- cubic BaZrO3: r2SCAN average electron effective mass 0.52 m_e
- InSc5GaN7 (space group Cm): mBJ average electron effective mass 0.54 m_e
- AsNbO4 (space group Cmmm): LDA average electron effective mass 0.24 m_e
- Sc5AlN6 (space group C2/m): r2SCAN average electron effective mass 0.26 m_e
- Y2TaNbO8 (space group C2), (100) in-plane biaxial strain of -2.25%, no out-of-plane cell relaxation: LDA (remark: doubtful) average electron effective mass 1.92 m_e
- wurtzite AlN (space group P63mc), -1.6% (10-10) biaxial strain: PBEsol average electron effective mass 0.31 m_e
- HFeO2 (space group P-1): LDA average electron effective mass 4.59 m_e
- InGa5Al2N8 (space group I-4m2): PBE average electron effective mass 0.19 m_e